compound	symmetry	system	theory	remark	net spin magnetisation per cell [μ_B]	maximum spin magnetic moment on a single atom [μ_B]
shcherbinaite (divanadium pentoxide)	-	Sn_{V}, 25% Sn	WC	-	0.927	0.499
3R-copper indium oxide	-	Co_{In}, 1 in 7	DFT (PBE)	-	4	2.732
paraelectric SbSI	Pnma	Se substituting for I, 1 in 8	r²SCAN+D3(BJ)	-	0.999	0.397
monoclinic ordered Ge1.5Si1.5N4	Cc	Ga_{Ge} (site 1 of 3), 1 in 6	HSE03	doubtful	0.000	0.213
cubic scandium magnesium oxide Sc2MgO4	Fd-3m	V_{Mg}^×, 28-atom cell	DFT (PBE)	-	2	0.235
trigonal Cd3S2Te	P3m1	As_{Te}, under -3% of biaxial strain in the (0001) plane (on the ordered crystal's own axes), 1 in 4	DFT-LDA	doubtful: the moment doesn't fit the electron count, so bands are partly filled on this k-mesh	0.657	0.125
As2S3	C2/m	Sn substituting for As (6-fold site), 1 in 12	DFT-LDA	doubtful: the moment doesn't fit the electron count, so bands are partly filled on this k-mesh	0.666	0.142
rhombohedral boron subphosphide	R-3m	Se_{P}, 1 in 4	DFT (PBE)	doubtful	0.332	0.154
rhombohedral Pt3PO4F3	R3	N_{O} (4-fold site), 12.5% N	DFT (PBE)	-	1	0.100
zinc-blende BP	F-43m	neutral B-on-P antisite, 54-atom cell	r2SCAN meta-GGA	doubtful	0.272	0.025
trigonal magnesium cadmium zinc selenide Mg3CdZn2Se6	P3m1	V_{Mg}^× (site 2 of 3), 36-atom cell	DFT (PBEsol)	doubtful: the moment doesn't fit the electron count, so bands are partly filled on this k-mesh	1.556	0.236
layered perovskite caesium antimony bromide	-	Pb_{Sb}, 1 in 4	PBE+D3(BJ)	doubtful: the moment doesn't fit the electron count, so bands are partly filled on this k-mesh	0.556	0.049
Sn3Ge3N8	R3	C substituting for N (next to 3 Sn), 1 in 16	vdW-DF-cx	-	1	0.543
tetragonal ordered Ge0.5Si0.5O2	I-4	In_{Si}, 1 in 5	rSCAN	-	1	0.172
AlYO3	P3m1	N substituting for O (next to 1 Al), 4.76% N	DFT (PBE)	-	1	0.507
zinc-blende aluminium nitride	-	H_{i}^×, 54-atom cell	PBE+D3(BJ)	doubtful	0.000	0.000